Simulation summary

monoclinic zirconia, (N_O + Ga_Zr) complex, charge -1, spin 1/2, on the O site with 3 Zr at a mean 2.09 Å, about C1 symmetry, nucleus: O with 3 Zr at 2.05 to 2.17 Å, 2.8 Å from the atom with the most spin by DD-PBE0 on HSE06 geometries (remark: this charge is never the stable one) → isotropic ¹⁷O hyperfine coupling a -11.3 MHz, axial ¹⁷O hyperfine coupling b (A∥ = a + 2b) -5.62 MHz, quadrupole coupling eQVzz/h of ¹⁷O 0.75 MHz, net spin on the atom (in its Voronoi cell) 0.034 electrons
ordered Hf0.5Zr0.5O2 (Pc), (W_Hf + N_O) complex, polar orthorhombic phase, Hf and Zr in alternate (001) planes, charge 0, spin 1/2, on the O site with 2 Hf and 1 Zr at a mean 2.11 Å, about C1 symmetry, nucleus: O with 1 Hf at 2.02 Å and 2 Zr at 2.03 to 2.14 Å, 2.77 Å from the atom with the most spin by DD-PBE0 on HSE06 geometries → isotropic ¹⁷O hyperfine coupling a -21.2 MHz, axial ¹⁷O hyperfine coupling b (A∥ = a + 2b) -2.44 MHz, net spin on the atom (in its Voronoi cell) 0.025 electrons
α-Al2O3 (R-3c), F on O's site next to N on O's site, charge -1, spin 1/2, about C1 symmetry, nucleus: O with 4 Al at 1.82 to 2.01 Å, 3.46 Å from the atom with the most spin by PBEsol on HSE06 geometries (remark: this charge is never the stable one) → isotropic ¹⁷O hyperfine coupling a -27.8 MHz, axial ¹⁷O hyperfine coupling b (A∥ = a + 2b) -0.80 MHz, quadrupole coupling eQVzz/h of ¹⁷O 1.77 MHz, net spin on the atom (in its Voronoi cell) 0.019 electrons
monoclinic hafnium oxide, (Y_Hf + Sn_Hf) complex, charge +1, spin 1, about C1 symmetry, nucleus: O with 3 Hf at 2.05 to 2.21 Å, 2.59 Å from the atom with the most spin by DD-PBE0 on HSE06 geometries → isotropic ¹⁷O hyperfine coupling a -8.41 MHz, axial ¹⁷O hyperfine coupling b (A∥ = a + 2b) -8.88 MHz, quadrupole coupling eQVzz/h of ¹⁷O -2.39 MHz, net spin on the atom (in its Voronoi cell) 0.104 electrons
monoclinic gallium oxide, (V_O + Ca_Ga) complex, charge 0, spin 1/2, on the O site with 3 Ga at a mean 1.91 Å and the Ga site with 6 O at a mean 2.00 Å, about C1 symmetry, nucleus: O with 3 Ga at 1.83 to 1.95 Å, 1.83 Å from the atom with the most spin by DFT-HSE06 (remark: this charge is never the stable one) → isotropic ¹⁷O hyperfine coupling a -49.5 MHz, axial ¹⁷O hyperfine coupling b (A∥ = a + 2b) -10.8 MHz, quadrupole coupling eQVzz/h of ¹⁷O 6.71 MHz, field-gradient asymmetry η 0.12, net spin on the atom (in its Voronoi cell) 0.066 electrons, net s spin on the atom (in its PAW sphere) 0.006 electrons
alpha-quartz SiO2 (P3221), C on O's site next to interstitial K, charge 0, spin 1/2, about C1 symmetry, nucleus: O with 2 Si at 1.61 to 1.62 Å, 2.79 Å from the atom with the most spin by DFT-HSE06 → isotropic ¹⁷O hyperfine coupling a -9.91 MHz, axial ¹⁷O hyperfine coupling b (A∥ = a + 2b) -3.94 MHz, quadrupole coupling eQVzz/h of ¹⁷O -5.31 MHz, field-gradient asymmetry η 0.19, net spin on the atom (in its Voronoi cell) 0.024 electrons, net s spin on the atom (in its PAW sphere) 0.001 electrons
HfSiO4 (I41/amd), La on Hf's site next to Ti on Hf's site, charge +1, spin 1, about C1 symmetry, nucleus: O with 1 Si at 1.65 Å and 1 Hf at 2.08 Å, 7.05 Å from the atom with the most spin by PBEsol on HSE06 geometries → isotropic ¹⁷O hyperfine coupling a -16.2 MHz, axial ¹⁷O hyperfine coupling b (A∥ = a + 2b) -33.1 MHz, quadrupole coupling eQVzz/h of ¹⁷O -6.02 MHz, net spin on the atom (in its Voronoi cell) 0.416 electrons